Cu48 Os1 Sn15 in Fmm2, #42 was studied in DFT (r2SCAN), where its V/N equals 13.9 Å3/atom.
Within a hydrogen-like model (on r²SCAN+rVV10's band mass), Sb_i in ordered InSb0.75As0.25 in P-43m, #215 (remark: a hydrogen-like estimate) is found to have a HSE06 donor ionization energy of 0.00 eV and a HSE06 trap depth of the deepest defect level, relative to the nearest band edge of 0.03 eV.
Within the study of a defect (r²SCAN, along one configuration coordinate), Bi_Ti in Ba1 O12 Sr3 Ti4 in I4mm, #107 is found to have a FWHM of the defect emission band at 300 K of 0.63 eV and a total Huang-Rhys (HR) factor of the defect centre of 9.6.
Within DFT (r2SCAN), Ni3 W1 (100) in Pmmn, #59 is found to have an energy of adsorption of H2O (r²SCAN meta-GGA) of -0.87 eV.
Ga1 O56 Y15 Zr16 in R-3m, #166 was studied in DFT (r2SCAN), where its E_form equals -3.71 eV per atom.
Within hybrid DFT (HSE06), Hg1 Mn1 O6 Te1 in P312, #149 (remark: the magnetic order is undecided) is found to have a maximum on-site magnetic moment of 2.60 Bohr magnetons, a magnetization of 0.00 T and an energy gain of the FM state over the most stable alternative spin configuration of 0.0 meV per magnetic atom.
Be4 Cd1 Te5 in I-4, #82 was studied in derived from HSE06, and from the study of doping limits (r²SCAN, against HSE06's band edges), where its doping-limit window width equals 2.62 eV.
Fe3 Li4 Ni3 O16 W2 in Cm, #8 was studied in r²SCAN+U, where its total magnetic moment per atom equals 0.14 μB per atom.
The (11-1) surface of Hf4ON in P21/c was studied in DFT (r2SCAN), where its surface energy γ equals 2.16 J m-2.
silicon dicarbodiimide (100) in Pn-3m, #224 was studied in DFT (r2SCAN) (remark: a learned potential puts a cut that couldn't be used 0.38 J/m² lower), where its electron affinity (semilocal DFT) equals 2.88 eV and its VBM depth below vacuum (semi-local functional) equals 7.70 eV.
Within r²SCAN+rVV10, TlAsO2 in Pbcm is found to have a ρ_calc of 7.20 g/cm3, a decomposition energy ΔE_d (compound minus competing phases) of 21 meV per atom and an energy of cohesion of 3.93 eV per atom.
TiP-type ZrAs in P63/mmc was studied in r²SCAN+rVV10, where its ρ_calc equals 6.79 g/cm3, its decomposition energy ΔE_d (compound minus competing phases) equals -210 meV per atom, its energy of cohesion equals 5.87 eV per atom and its density of states at the Fermi level equals 0.33 per eV per atom.
Vac_Mo in monoclinic Y2MoO6 was studied in r²SCAN, against HSE06's band edges, where its donor CTL below the CB minimum equals 2.13 eV, its acceptor energy level E_A measured from the top of the valence band equals 1.47 eV and its distance of the deepest charge transition level from the closer band edge equals 1.60 eV.
Fe14 Ge1 Ti1 in Cmmm, #65 was studied in DFT (r2SCAN), where its ρ_calc equals 7.79 g/cm3, its decomposition energy ΔE_d (compound minus competing phases) equals 31 meV per atom, its energy of cohesion equals 4.68 eV per atom and its density of states at the Fermi level equals 0.49 per eV per atom.
Within DFT (r2SCAN), Ga2 Ta1 in Cmmm, #65 is found to have a bulk modulus K of 148 GPa.
Within r²SCAN+rVV10, U8PtSb8Te7 in I4mm is found to have a V/N of 28.3 Å3/atom.